According to DFT (LDA), ordered Sr$_{3}$As$_{1.5}$P$_{0.5}$ (#8) has a hole mass (harmonic mean over directions) of 0.251 m_e. According to DFT-r2SCAN, Zr$_{3}$TaC$_{2}$N$_{2}$ (#166) ((0001) plane strained biaxially by +2%, remaining dimensions unchanged) has a density of states within about 0.2 eV of the Fermi level of 0.300 states/eV per atom, an energy relative to the unstrained cell of 18.22 meV/atom and a mean in-plane stress, positive in tension of 11.76 GPa. According to DFT-HSE06, MoZrN$_{2}$ (#187) (remark: doubtful: it includes the strain energy of another functional's geometry) has a formation energy of -0.87 eV per atom. At the DFT-PBEsol level, Ni$_{5}$Cu$_{3}$ (#65) shows a volume of 10.7 Å³ per atom. According to HSEsol, Lu$_{3}$ZrRu$_{4}$ (#12) has a computed band gap of 0.00 eV. According to PET-OMat-S (machine-learned potential), monteponite (CdO) (-0.8% isotropic strain within the (001) plane) has an energy relative to the unstrained cell of 0.990 meV/atom and a mean in-plane stress, positive in tension of -1.433 GPa. At the SCAN+rVV10 level, Rh5Al3 (Cmmm) (+0.5% biaxial strain in the (001) plane) shows a computed band gap of 0.00 eV. At the rVV10 level, YPd (#62) shows a computed band gap of 0.00 eV. According to DFT-r2SCAN, Ba$_{2}$TiSnO$_{6}$ (#25) has a volume of 13.6 Å³ per atom. According to DFT (LDA), C$_{2}$HgN$_{2}$Se$_{2}$ (#12) (at a pressure of 0.5 GPa) has a volume of 18.0 Å³ per atom. At the DFT-PBEsol level, Sc3Mn2IrSnGe2 (Amm2) (+3% uniaxial strain along [010]) shows a lattice constant a of 4.042 Å, a lattice constant b of 11.74 Å, a lattice constant c of 6.535 Å, a density of 7.506 g/cm³, a mean distance to the nearest neighbour of 2.631 Å and a shortest distance from Ir to its first shell of neighbours of 2.578 Å. At the SCAN+rVV10 level, MgPo (#216) shows a formation energy of -0.59 eV per atom. At the CHGNet 0.3.0 (machine-learned potential) level, Co9ZnGa2 (P4/mmm) (-4.5% biaxial strain in the (001) plane, other dimensions held) shows an energy relative to the unstrained cell of 53.38 meV/atom and a mean in-plane stress, positive in tension of -20.08 GPa. According to OFR2, V2CrFe (Fm-3m) (on the lattice of V2MoFe) (remark: doubtful) has a mean Fermi velocity of 2.698 10⁵ m/s. At the rigid-ion Morse (force field) level, Ba$_{3}$Ti$_{2}$O$_{7}$ (#44) (remark: doubtful) shows a shear modulus (Hill average) of 53.39 GPa, a Young's modulus (Hill average) of 139.7 GPa, a Poisson's ratio (Hill average) of 0.308, a longitudinal speed of sound in a polycrystal of 5.661 km/s, a transverse speed of sound in a polycrystal of 2.982 km/s and an elastic Debye temperature of 409.1 K. At the DFT-HSE06 level, Ga$_{2}$Al$_{2}$BAs$_{5}$ (#160) (uniaxially strained by -2.4% along [0001]) shows a mean transverse strain of 0.479 %. At the WC level, CaFeOS (#36) shows a magnetic moment of 0.00 μB per atom. According to BEEF-vdW, TaW$_{2}$Rh (#225) (remark: without LO-TO splitting) has a highest zone-center phonon of 185 cm⁻¹. According to DFT-PBEsol, Ta2MoMn (Fm-3m) has a density of states within about 0.2 eV of the Fermi level of 0.688 states/eV per atom, a mean Fermi velocity of 4.581 10⁵ m/s, a shear modulus (Hill average) of 107.4 GPa, a Young's modulus (Hill average) of 281.5 GPa, an elastic constant C11 of 443.3 GPa and an elastic constant C12 of 150.9 GPa. At the r²SCAN+rVV10 level, Nb$_{2}$WReS$_{8}$ (#25) (Pmm2 chemical order, 0% hetero-pairs) shows a density of states within about 0.4 eV of the Fermi level of 0.447 states/eV per atom. At the DFT-PBEsol level, LaPd$_{4}$Al (#65) shows a density of states within about 0.2 eV of the Fermi level of 0.305 states/eV per atom, a shear modulus (Hill average) of 49.43 GPa, a Young's modulus (Hill average) of 132.6 GPa, a Poisson's ratio (Hill average) of 0.342, a longitudinal speed of sound in a polycrystal of 4.713 km/s and a transverse speed of sound in a polycrystal of 2.312 km/s. According to DFT (LDA), a nanosheet of ordered SnSe$_{0.5}$Te$_{0.5}$ (under an in-plane biaxial strain of +1.2%) has an ionization energy of 4.24 eV. At the DFT-PBEsol level, CdSnAs$_{2}$ (#40) shows a density of states within about 0.4 eV of the Fermi level of 0.137 states/eV per atom. At the DFT-r2SCAN level, NbVNi$_{12}$In$_{2}$ (#139) shows a formation energy of -0.18 eV per atom. According to LAK, Ti$_{2}$Co$_{3}$Cu (#166) has a density of states within about 0.2 eV of the Fermi level of 1.099 states/eV per atom, a spin polarisation near the Fermi level of 39.94 % and a largest spin moment on one atom of 1.733 μB. At the BEEF-vdW level, RaMnSO$_{6}$ (#149) (at a pressure of 6 GPa) shows a largest spin moment on one atom of 2.701 μB. At the r²SCAN+rVV10 level, TiMoReS$_{6}$ (#8) shows a volume of 18.1 Å³ per atom. According to DFT-r2SCAN, CsMg2Be2As3 (Pmmm) has a density of 3.784 g/cm³, a mean distance to the nearest neighbour of 2.597 Å, a lattice constant a of 3.981 Å, a lattice constant b of 4.355 Å, a lattice constant c of 10.74 Å and a mean distance from the Be site to its 8 nearest neighbours of 2.750 Å. At the SOGGA level, Hf2ZnC (Cmcm) (remark: doubtful: it includes the strain energy of another functional's geometry) shows a formation energy of -0.66 eV per atom. According to DFT-PBEsol, TiAuIn2 (P4/mmm) has a formation energy of -0.29 eV per atom. At the DFT-r2SCAN level, CaYIr$_{2}$Ga (#44) shows a volume of 20.2 Å³ per atom. According to SevenNet-l3i5 (machine-learned potential), Ni5CdP (P4/mmm) has a bulk modulus of 163 GPa.